ωB97M-V//ωB97X-D3(BJ) run on Co(SiH3)(CO)⁺ + CO + 2e⁻ channel in electron ionization of gas-phase Co(SiH3)(CO)2 (remark: not checked against measurements; a ground state's spin is unsure; spin-contaminated) finished: thermodynamic threshold (T = 0 K) = 8.29 eV
HSE run on O vacancy in the near-interface region of crystalline monoclinic HfO2(001) on amorphous SiO2, at a depth of 0.6 Å in amorphous SiO2 from interface 2, with 1 Hf and 1 Si nearest neighbors (remark: one site in one model; not converged with the cell's size; this method missed its lab check) finished: U_eff = E(q+1) + E(q−1) − 2E(q) at q = +1 = -0.95 eV
LAK on r²SCAN geometries run on a-In–Ga–Zn–O with cation ratio In:Ga:Zn = 4:1:1, Zn atom (bonded to 5 O; to 4 O without the defect; 2.46 Å from the defect) at interstitial H (charge -1; as a hydroxyl; nearest metals Zn at 2.5 Å, In at 2.8 Å, In at 2.8 Å, Ga at 3.0 Å and Ga at 3.1 Å) (remark: such values missed their lab check; a learned potential made the glass; it may ionize in a larger cell; metals trap two of the electrons, and in HSE06 such forms are almost never as stable as charge +1) finished: ⁶⁷Zn C_Q = -30.7 MHz
harmonic transition-state theory on optB88-vdW//rev-vdW-DF2 run on the reaction cyclo[CH(SiCl3)CHCHCHCH]* → (Cp)* + SiCl3* on Ni-terminated δ-Ni2Si(100) (axes b < a < c) (remark: the same calculation in rev-vdW-DF2 missed its lab check on barriers) finished: lg(k_fwd/s⁻¹) at 200 °C = 1.4, lg(k_fwd/s⁻¹) at 300 °C = 3.6, lg(k_fwd/s⁻¹) at 400 °C = 5.1, log10 k_b (s⁻¹ per site, unit coverages) at 300 °C = -3.3, log10 of the reactive sticking coefficient at 300 °C = 0.0
RPBE//rev-vdW-DF2 run on layer of CHC adsorbed on the (001) face of beta-Mo2N terminated by both molybdenum and nitrogen, in-plane cell area 1.08 nm² (remark: not checked against measurements; the surface itself rearranges; a forced packing, past saturation) finished: average formation energy per adsorbed species at 13.0 per square nanometre, relative to CH4 and H2 in the gas phase = 4.60 eV
r²SCAN-D4/SMD//B3LYP-D4 run on oxidative attack of Br2 on the Ga–As bond of the GaCl2(H2O)–AsH2 cluster model of GaAs in water, 1 M etchant, +3 explicit H2O, multi-step oxidation (remark: this method missed its lab check; includes the metal's uptake of water; the metal may hold too few waters) finished: Gibbs free energy of the reactant complex relative to the separated reactants at 25 °C = 0.6 kJ/mol, Gibbs energy of the first transition state relative to the separated reactants (As-Br forms and Br-Br breaks, 25 °C) = 11.0 kJ/mol, Gibbs energy of the first intermediate relative to the separated reactants (with the bond whole and no new group other than water on the metal after the oxidant has split, 25 °C) = -119.9 kJ/mol, Gibbs energy of the second transition state relative to the separated reactants (As-O forms, As-Br breaks and H transfer, 25 °C) = -27.5 kJ/mol, Gibbs energy of the second intermediate relative to the separated reactants (with the bond whole and no new group other than water on the metal after the oxidant has split, 25 °C) = -131.3 kJ/mol, Gibbs energy of the third intermediate relative to the separated reactants (with the bond whole and no new group other than water on the metal after the oxidant has split, 25 °C) = -138.4 kJ/mol
transition-state theory on rev-vdW-DF2//r²SCAN+rVV10 run on amorphous TiO2 with 4.1 OH per 100 Å² of surface, (ethylcyclopentadienyl)(pyrrolyl)ruthenium adsorbed, A = 1.46 nm² per cell (remark: not checked against measurements; one patch of a glass that a learned potential made) finished: Arrhenius desorption activation energy of the intact molecule at 250 °C = 1.41 eV, log10 k_des (k_des in s⁻¹) for desorption of the intact molecule at 150 °C = 2.1, log10 k_des (k_des in s⁻¹) for desorption of the intact molecule at 250 °C = 5.3, log10 k_des (k_des in s⁻¹) for desorption of the intact molecule at 350 °C = 7.5, log10 k_des (k_des in s⁻¹) for desorption of the intact molecule at 450 °C = 9.0
HSE06 on r²SCAN+rVV10 geometries run on Ge-substituted anatase TiO2 (6 Ge on Ti sites per 8 formula units), one SQS supercell relaxed to zero stress, C2/m symmetry (remark: not checked against measurements) finished: calculated band gap = 4.61 eV
RPBE//rev-vdW-DF2 run on elementary step *SiI2OC(CH3)(CHC(CH3)(O)) → *SiIOC(CH3)(CHC(CH3)(O)) + *I on the Si termination of PtSi(011) (cell axes b < a < c) finished: activation energy from the adsorbed reactant = 0.21 eV
ωB97M-V//ωB97X-D3(BJ) run on gas-phase dissociative electron attachment e⁻ + Ru(EtCp)Et → Ru(EtCp)⁻ + C2H5 (remark: not checked against measurements; a ground state's spin is unsure) finished: thermodynamic threshold (T = 0 K) = 2.75 eV
r²SCAN+rVV10 run on Si(100)-(2×1), with one F on each dimer atom, etch step (*Si)2(*SiF)Si• + CH3Cl(g) → (*Si)2(*SiF)SiCl + CH3(g) (the dangling bond taking Cl from CH3Cl), 1.18 nm² cell finished: change in the slab's outward dipole per simulation cell on going from the unreacted surface to the saddle point = 0.39 e Å, charge q on the reacting Si at the TS geometry by Hirshfeld partitioning = 0.05 e, charge q on the reacting C at the TS geometry by Hirshfeld partitioning = -0.06 e, charge q on the reacting Cl at the TS geometry by Hirshfeld partitioning = -0.03 e, change in outward dipole moment per cell after the reaction step and removal of any gaseous product, relative to the surface before the step = -0.06 e Å
one-shot HSE06 on r²SCAN+rVV10 orbitals and geometries run on isolated slab with 2 metal-atom layers built from bulk P42/nmc HfO2 in the (101) orientation, indices defined for lattice constants 3.6, 3.6, 5.2 Å, nothing adsorbed (remark: not checked against measurements; the k-mesh can miss a band edge) finished: mean IE of the two faces = 7.91 eV, mean of the top- and bottom-surface EAs = 1.67 eV, calculated band gap (counting any surface states) = 6.24 eV
r²SCAN+rVV10 run on amorphous Al2O3 with 7.2 OH per 100 Å² of surface, reaction Ru(cymene)(chd) → Ru(cymene)* + chd (Ru(cymene)(chd) = (1,3-cyclohexadiene)(p-cymene)ruthenium), A = 1.11 nm² per cell (remark: crowded by its periodic images; one patch of a glass that a learned potential made; the saddle may be that of another motion; the slab has a lower form) finished: d_TS(Ru–O) of the bond formed in the reaction = 2.78 Å, smallest of the 4 scissile ruthenium–carbon bond distances at the transition state = 2.08 Å, longest ruthenium–carbon distance in the transition state among the 4 such bonds broken in the reaction = 3.24 Å, TS imaginary frequency (lower bound) = 71 cm-1
scalar-relativistic CCSD(T) run on pair of neutral Li and Br atoms in vacuum, state: lowest found, energy reference: free atoms (remark: not checked against measurements) finished: pair potential V(r) at r = 0.1 Å = 7369.5 eV, pair potential V(r) at r = 0.2 Å = 2117.0 eV, pair potential V(r) at r = 0.25 Å = 1323.6 eV, pair potential V(r) at r = 0.3 Å = 892.8 eV, pair potential V(r) at r = 0.35 Å = 637.6 eV, pair potential V(r) at r = 0.4 Å = 470.6 eV
transition-state theory on rev-vdW-DF2//r²SCAN+rVV10 (no better than guessing on published processes) run on clean (110) surface of molybdenum in comparison with amorphous SiO2 bearing 4.1 OH per square nanometer, initial uptake of MoOF4 after the inhibitor (dimethylamino)trimethylsilane (100 Pa; a full layer wherever it stays), P_prec = 10 Pa (remark: this method missed its lab check on sticking probabilities; first steps on ideal surfaces, not a film's selectivity; one patch of a glass that a learned potential made; the slab has a lower form; this approach missed its lab check on selectivity; uptake on Mo(110) may be too high) finished: decadic logarithm of the uptake rate ratio r(Mo(110))/r(SiO2) at 250 °C = 13.9
r²SCAN with a full core hole run on a-In–Ga–Zn–O with cation ratio In:Ga:Zn = 3:1:1, O atom (neighbours In at 2.10 Å (which has 5 O), In at 2.16 Å (4 O), In at 2.26 Å (6 O), In at 2.45 Å (6 O); 2.27 Å from the defect) at an O vacancy (charge +2; the missing O was bonded to 3 In; nearest metals In at 2.1 Å, In at 2.2 Å, In at 2.3 Å, In at 3.2 Å and In at 3.3 Å), broadening = 1 eV, energy calibrated to expt. ZnO peak (remark: such values missed their lab check; a learned potential made the glass) finished: O K-edge absorption threshold (taken at a cross-section of 0.25 Mb) = 530.88 eV, E_centroid (O K-edge XAS, 528–548 eV) = 538.24 eV, photon energy of the 1st of 2 absorption maxima at the oxygen K edge = 532.5 eV, O K-edge XAS peak position (peak 2 of 2) = 538.5 eV
DLPNO-CCSD(T)/CBS//B3LYP-D4 plus ωB97M-V/SMD solvation run on the aqueous cleavage of the Si-C bond of SiF3-CH2SiH3 (a cluster model of SiC or SiCO) by acid hydrolysis with H3O⁺, 3 further explicit waters, etchant at 1 mol/L, an alternative to the lowest path found, associative path (remark: this method missed its lab check; probably too high, as the hydronium must stay beside the bond) finished: ΔG‡ at 25 °C (maximum rise in G from the reactants or any prior minimum) = 200.3 kJ/mol
DD-PBE0 on HSE06 geometries run on bixbyite In2O3 in Ia-3, no. 206, point defect Mg_In, charge 0, spin 1/2, on the In site with 6 O at a mean 2.19 Å, about C2 symmetry, nucleus: In with 6 O at 2.17 to 2.23 Å, 4.74 Å from the atom with the most spin, mean of 2 alike (remark: a lower, rearranged state exists) finished: quadrupolar coupling constant C_Q of ¹¹⁵In = 156 MHz, spin density integrated over the atom's Voronoi cell = 0.000 electrons
r²SCAN with HSE06 band edges run on wurtzite BeO in P63mc, no. 186, point defect B_O, growth conditions chosen to minimise the dopant's formation energy, chemical potentials of -0.16 eV (B) and -5.95 eV (O) referenced to the elements (remark: not checked against measurements) finished: ΔE_f(q = +2) with the Fermi energy at the VBM = -1.34 eV, ΔE_f(q = 0) with the Fermi energy at the VBM = 6.59 eV, ΔE_f(q = -1) with the Fermi energy at the VBM = 12.14 eV, midgap formation energy = 6.59 eV
r²SCAN run on Cu diffusion along the (10-13)[1-210] symmetric tilt grain boundary in hcp Ru (remark: this method missed its lab check) finished: activation energy for diffusion along [1-210] (including any defect formation energy) = 3.10 eV, activation energy for diffusion along [30-3-2] (including any defect formation energy) = 4.89 eV, minimum activation energy over directions, referenced to bulk diffusion = -1.64 eV, activation energy in the easiest direction minus the bulk value, plus the segregation energy = -2.24 eV
PBE0-D3(BJ) run on the gas-phase reaction BiCl2(NMe2) → BiCl2 + NMe2 (remark: not checked against measurements) finished: bond dissociation enthalpy at 298 K = 178.5 kJ/mol, reaction entropy at a temperature of 298 K and a pressure of 1 bar = 179 J/(mol K)
HSE run on N_O-F complex near the a-Al2O3/a-InGaZnO4 interface, d_int = 2.5 Å (in a-InGaZnO4, from interface #1) (remark: one site in one model; includes a wider rearrangement of the stack; not checked against measurements) finished: energy gain on capture of a free F atom (positive if bound) without change of the charge state +1 = 3.69 eV
r²SCAN + spin-orbit coupling run on CuLaGe2 in Cmcm, no. 63, crystal structure from r2SCAN, cell edges c, a, b in order of increasing length finished: areal ballistic conductance for transport normal to the (111) plane = 0.304 ×10¹⁵ S/m²
r²SCAN+rVV10 run on charge-compensated Sr-doped tetragonal Hf0.5Zr0.5O2 (P42/nmc) with Sr on 3.12% of cation sites and vacancies on 1.56% of O sites, epitaxially strained to the (111) plane of the polar phase at -3% biaxial strain, in its own lowest-energy orientation, single Zr16Hf15SrO63 SQS (remark: the tetragonal cell is distorted, and is tetragonal only on average) finished: effective coordination number of Sr = 6.9, mean bond length at Sr sites = 2.447 Å, effective coordination number of Hf = 6.4, mean bond length at Hf sites = 2.119 Å, effective coordination number of Zr = 6.3, mean bond length at Zr sites = 2.128 Å